First-principles data

## Ti3SiO8 (P-4m2)
LDA results
mixing enthalpy with respect to I-42d SiO2 and I-42d TiO2: 6.991 meV/atom